DFT results

Crystal & Symmetry & System & Method & Remark & Result \\
\hline
NiSi & #59 & neutral Oᵢ, Si-rich environment, 32 atoms per supercell & DFT (PBEsol) & - & defect formation energy 0.6 eV \\
PdSeS & #14 & Sb_S, 1/8 substitution & DFT (r2SCAN) & doubtful: it includes the strain energy of another functional's geometry & substitution energy E_sub 0.3 eV \\
L10 NiZn & P4/mmm & (110) surface, 9.6 Å film & DFT-LDA & - & workfunction 4.8 eV \\
Zr₂Pt₃S₃Se₇ & #156 & - & DFT-LDA & doubtful: it includes the strain energy of another functional's geometry & ΔEf -0.8 eV per atom \\
MgSnAs₂ & #160 & (112̄0) slab, d_slab = 6.5 Å & RPBE & - & conduction band minimum below the vacuum level 4.7 eV \\
delafossite PdCoO2 & R-3m & (11-20) surface, 5.6 Å film & DFT (r2SCAN) & - & density of states within about 0.2 eV of the Fermi energy 0.379 states/eV per atom \\
Ti₆AlSiC₄ & #187 & neutral Hᵢ, supercell size: 48 atoms, reference: pure elements & DFT (PBEsol) & - & defect formation energy -0.4 eV \\
ThSbTe & #129 & (100) slab, d_slab = 10.9 Å & DFT (r2SCAN) & - & specific surface energy 0.8 J/m2 \\